DFT results

According to DFT (r2SCAN), Li2N5Zr4 (P-3m1) has a volume per atom of 11 Å³/atom.
According to phonons alone in r2SCAN, at 300 K, GeHfIr4Sb3Ti3 (P-4m2) has an electron mean free path λ (300 K) of 1.8 nm.
At the hybrid DFT (HSE06) level, AgCuMg2Sb2 (I-4c2) shows a calculated minimum direct energy gap of 0.63 eV.
At the r2SCAN+U level, AlCr6O24Rh3 (R3) shows a G of 31 GPa and a Young's modulus of 72 GPa.